monoclinic Li3NaS2 (P2_1/m) was studied in r2SCAN, where its formation enthalpy equals -1.42 eV per atom. Within r2SCAN, VWSb (P4/nmm) is found to have a maximum atomic magnetic moment μ_max of 0.67 μB, a Js of 0.00 T, an absolute value of the spin polarization at EF of 0.00 % and an energy by which FM order is favored over the best competing order of -7 meV per magnetic atom. orthorhombic NbBiRbCs4O3 (Cmc2_1) was studied in r2SCAN+rVV10, for its lowest face, where its E_surf equals 0.18 J/m^2 and its work function equals 2.13 eV. Within RPBE, a (01-12)-oriented surface of rhombohedral Pt2Te3 (R-3c) (slab: large) is found to have an E_ads(H) from RPBE of -0.20 eV, a ΔE_OOH* (RPBE) of 4.03 eV and a RPBE adsorption energy of H relative to that of OOH of -4.23 eV.